Simulation summary

[r²SCAN] La1 O1 S2 Te1 (space group P4/nmm): La 5d orbital occupancy per atom = 1.2, occupied La 5d band center relative to the Fermi level = -3.57 eV, La 4f orbital occupancy per atom = 0.2, occupied La 4f band center relative to the Fermi level = -2.68 eV, O 2p orbital occupancy per atom = 4.7, occupied O 2p band center relative to the Fermi level = -3.09 eV
[r²SCAN] RbPrHP3O10 (space group P-1): Rb 4p orbital occupancy per atom = 6.0, occupied Rb 4p band center relative to the valence band maximum = -8.02 eV, Pr 5d orbital occupancy per atom = 1.1, occupied Pr 5d band center relative to the valence band maximum = -3.26 eV, H 1s orbital occupancy per atom = 0.4, occupied H 1s band center relative to the valence band maximum = -7.24 eV
[r²SCAN] Ni3Be2Si2 (space group R3m): Ni 3d orbital occupancy per atom = 8.9, occupied Ni 3d band center relative to the Fermi level = -3.07 eV, Si 3p orbital occupancy per atom = 2.8, occupied Si 3p band center relative to the Fermi level = -4.92 eV
[r2SCAN+rVV10] Na2(HPO3F)2·5H2O (space group C2/c): H 1s orbital occupancy per atom = 0.4, occupied H 1s band center relative to the valence band maximum = -5.95 eV, P 3p orbital occupancy per atom = 1.1, occupied P 3p band center relative to the valence band maximum = -4.84 eV, O 2p orbital occupancy per atom = 5.0, occupied O 2p band center relative to the valence band maximum = -2.45 eV
[r2SCAN+rVV10] Sb1 Se5 Y5 (space group C2/m): Y 4d orbital occupancy per atom = 2.0, Sb 5s orbital occupancy per atom = 1.4, occupied Sb 5s band center relative to the Fermi level = -10.27 eV, Sb 5p orbital occupancy per atom = 3.9, occupied Sb 5p band center relative to the Fermi level = -3.22 eV, Se 4p orbital occupancy per atom = 4.7
[r2SCAN+rVV10] PdSeICl (space group P-1): Cl 3p orbital occupancy per atom = 5.4, occupied Cl 3p band center relative to the valence band maximum = -3.53 eV
[r²SCAN] B4 Ti1 W3 (space group Pmm2): Ti 3d orbital occupancy per atom = 2.9, occupied Ti 3d band center relative to the Fermi level = -3.00 eV, W 5d orbital occupancy per atom = 4.9, occupied W 5d band center relative to the Fermi level = -4.20 eV, B 2p orbital occupancy per atom = 2.6, occupied B 2p band center relative to the Fermi level = -5.67 eV
[r²SCAN] Ag1 Cu1 Zn1 (space group Imm2): Cu 3d orbital occupancy per atom = 9.8, occupied Cu 3d band center relative to the Fermi level = -3.01 eV, Ag 4d orbital occupancy per atom = 9.9, occupied Ag 4d band center relative to the Fermi level = -5.26 eV, Zn 3d orbital occupancy per atom = 10, occupied Zn 3d band center relative to the Fermi level = -7.73 eV
[r²SCAN] Li2Cu(AsO4)(CO3) (space group P21/m): Cu 3d orbital occupancy per atom = 9.1, occupied Cu 3d band center relative to the valence band maximum = -2.74 eV, C 2p orbital occupancy per atom = 1.4, occupied C 2p band center relative to the valence band maximum = -5.90 eV, As 4s orbital occupancy per atom = 0.5, occupied As 4s band center relative to the valence band maximum = -9.05 eV
[r²SCAN] N2 S1 Sc4 Zn1 (space group P-6m2): Zn 3d orbital occupancy per atom = 10, occupied Zn 3d band center relative to the Fermi level = -7.05 eV, Sc 3d orbital occupancy per atom = 1.7, occupied Sc 3d band center relative to the Fermi level = -2.82 eV, N 2p orbital occupancy per atom = 4.3, occupied N 2p band center relative to the Fermi level = -4.16 eV
[r²SCAN] H6 Mg1 Sr2 (space group P-3m1): H 1s orbital occupancy per atom = 1.7, occupied H 1s band center relative to the valence band maximum = -2.20 eV
[r2SCAN+U+rVV10] Cl6 Sc1 V1 (space group C2/c): Sc 3d orbital occupancy per atom = 1.5, V 3d orbital occupancy per atom = 3.4, occupied V 3d band center relative to the valence band maximum = -1.85 eV, Cl 3p orbital occupancy per atom = 5.4, occupied Cl 3p band center relative to the valence band maximum = -2.44 eV
[r2SCAN+rVV10] Na3 Pa1 Sr2 Te6 (space group C2/m): Pa 6d orbital occupancy per atom = 2.8, Pa 5f orbital occupancy per atom = 1.7, occupied Pa 5f band center relative to the valence band maximum = -0.62 eV, Te 5s orbital occupancy per atom = 1.8, occupied Te 5s band center relative to the valence band maximum = -9.65 eV, Te 5p orbital occupancy per atom = 4.9
[r2SCAN+rVV10] Ag2 Hg1 S2 Se2 Sn1 (space group Fmm2): Ag 4d orbital occupancy per atom = 9.8, occupied Ag 4d band center relative to the Fermi level = -3.40 eV, Hg 5d orbital occupancy per atom = 10, occupied Hg 5d band center relative to the Fermi level = -6.92 eV, Sn 5s orbital occupancy per atom = 1.2, occupied Sn 5s band center relative to the Fermi level = -8.76 eV
[r2SCAN+rVV10] Cs2Cu2CrTe4 (space group C2/m): Te 5s orbital occupancy per atom = 1.8, occupied Te 5s band center relative to the Fermi level = -11.03 eV, Te 5p orbital occupancy per atom = 4.8, occupied Te 5p band center relative to the Fermi level = -2.47 eV
[r2SCAN+rVV10] Au1 Ba4 Br2 Ir1 (space group P2/m): Br 4p orbital occupancy per atom = 5.8, occupied Br 4p band center relative to the Fermi level = -5.32 eV
[r2SCAN+U] As1 C1 Co1 Na3 O7 (space group P2_1): Co 3d orbital occupancy per atom = 7.2, occupied Co 3d band center relative to the valence band maximum = -2.29 eV, C 2p orbital occupancy per atom = 1.4, occupied C 2p band center relative to the valence band maximum = -6.30 eV, As 4s orbital occupancy per atom = 0.5, occupied As 4s band center relative to the valence band maximum = -8.90 eV
[r²SCAN] F6 Na1 Rb2 Tl1 (space group Fm-3m): F 2p orbital occupancy per atom = 5.7, occupied F 2p band center relative to the valence band maximum = -1.03 eV
[r²SCAN] Cu1 Pa1 Pt1 (space group P6_3/mmc): Cu 3d orbital occupancy per atom = 9.6, occupied Cu 3d band center relative to the Fermi level = -3.12 eV
[r²SCAN] Hf2 Ru1 Zn1 (space group P4/mmm): Hf 5d orbital occupancy per atom = 3.2, occupied Hf 5d band center relative to the Fermi level = -2.47 eV, Ru 4d orbital occupancy per atom = 7.3, occupied Ru 4d band center relative to the Fermi level = -2.73 eV, Zn 3d orbital occupancy per atom = 9.9, occupied Zn 3d band center relative to the Fermi level = -7.57 eV
[r2SCAN+rVV10] C7H6ClNS (space group P-1): S 3p orbital occupancy per atom = 4.4, occupied S 3p band center relative to the valence band maximum = -1.22 eV, Cl 3p orbital occupancy per atom = 5.1, occupied Cl 3p band center relative to the valence band maximum = -3.54 eV
[r²SCAN] Au10Al2Bi (space group Fmmm): Au 5d orbital occupancy per atom = 9.7, occupied Au 5d band center relative to the Fermi level = -4.68 eV, Al 3p orbital occupancy per atom = 2.5, occupied Al 3p band center relative to the Fermi level = -4.74 eV, Bi 6s orbital occupancy per atom = 2.0, occupied Bi 6s band center relative to the Fermi level = -11.16 eV
[r²SCAN] Zr2Zn3Al3 (space group Pmmm): Zr 4d orbital occupancy per atom = 3.8, occupied Zr 4d band center relative to the Fermi level = -2.04 eV, Zn 3d orbital occupancy per atom = 9.9, occupied Zn 3d band center relative to the Fermi level = -7.40 eV, Al 3p orbital occupancy per atom = 2.5, occupied Al 3p band center relative to the Fermi level = -3.27 eV
[r2SCAN+rVV10] ZnPt(NH3)4(C2O4)2·4H2O (space group Immm): Pt 5d orbital occupancy per atom = 8.6, occupied Pt 5d band center relative to the valence band maximum = -0.85 eV, C 2p orbital occupancy per atom = 1.9, occupied C 2p band center relative to the valence band maximum = -6.71 eV, O 2p orbital occupancy per atom = 4.9, occupied O 2p band center relative to the valence band maximum = -3.99 eV
[r²SCAN] Fe14 Ir1 Rh1 (space group P4/mmm): Fe 3d orbital occupancy per atom = 6.7, occupied Fe 3d band center relative to the Fermi level = -2.43 eV, Rh 4d orbital occupancy per atom = 8.4, occupied Rh 4d band center relative to the Fermi level = -3.09 eV, Ir 5d orbital occupancy per atom = 8.1, occupied Ir 5d band center relative to the Fermi level = -3.33 eV
[r²SCAN] Ru2 Sc1 Si2 (space group Pbcm): Sc 3d orbital occupancy per atom = 1.9, occupied Sc 3d band center relative to the Fermi level = -2.53 eV, Ru 4d orbital occupancy per atom = 7.5, occupied Ru 4d band center relative to the Fermi level = -3.00 eV, Si 3p orbital occupancy per atom = 2.8, occupied Si 3p band center relative to the Fermi level = -4.15 eV
[r2SCAN+rVV10] Te4 V1 Zr1 (space group C2/m): Zr 4d orbital occupancy per atom = 2.9, V 3d orbital occupancy per atom = 3.8, occupied V 3d band center relative to the Fermi level = -1.68 eV, Te 5s orbital occupancy per atom = 1.8, occupied Te 5s band center relative to the Fermi level = -10.97 eV, Te 5p orbital occupancy per atom = 4.3
[r2SCAN+rVV10] C13H18N2O7 (space group P1): C 2p orbital occupancy per atom = 2.6, occupied C 2p band center relative to the valence band maximum = -5.21 eV, H 1s orbital occupancy per atom = 0.7, occupied H 1s band center relative to the valence band maximum = -5.25 eV, O 2p orbital occupancy per atom = 4.6, occupied O 2p band center relative to the valence band maximum = -3.24 eV
[r²SCAN] Cl2 H1 K3 O6 Pt1 S2 (space group Cmc2_1): K 3p orbital occupancy per atom = 6.0, occupied K 3p band center relative to the valence band maximum = -11.51 eV, Pt 5d orbital occupancy per atom = 8.8, occupied Pt 5d band center relative to the valence band maximum = -1.53 eV, H 1s orbital occupancy per atom = 0.4, occupied H 1s band center relative to the valence band maximum = -8.72 eV
[r²SCAN] Ba3 O9 Ru2 Y1 (space group P-3m1): Ba 5p orbital occupancy per atom = 5.9, occupied Ba 5p band center relative to the Fermi level = -12.07 eV, Y 4d orbital occupancy per atom = 1.3, occupied Y 4d band center relative to the Fermi level = -3.99 eV, Ru 4d orbital occupancy per atom = 5.7, occupied Ru 4d band center relative to the Fermi level = -4.37 eV
[r2SCAN+rVV10] La4 S7 Sc1 (space group Cm): La 5d orbital occupancy per atom = 1.8, La 4f orbital occupancy per atom = 0.2, occupied La 4f band center relative to the Fermi level = -3.28 eV, Sc 3d orbital occupancy per atom = 1.6, S 3p orbital occupancy per atom = 4.6, occupied S 3p band center relative to the Fermi level = -3.93 eV
[r2SCAN+rVV10] Ba3 P3 Sn1 (space group P2_1/c): Ba 5p orbital occupancy per atom = 6.0, occupied Ba 5p band center relative to the valence band maximum = -13.53 eV, Sn 5s orbital occupancy per atom = 1.3, occupied Sn 5s band center relative to the valence band maximum = -8.17 eV, Sn 5p orbital occupancy per atom = 2.5, P 3p orbital occupancy per atom = 4.6